First-principles data

transport of a substitutional Ru atom with an accompanying vacancy on the Rh sublattice along the Σ3 (111)[1-10] symmetric tilt grain boundary of CsCl-prototype RhAl by r2SCAN (remark: not checked against measurements) -> segregation energy referenced to the identical defect in bulk RhAl (negative values favor segregation) -0.06 eV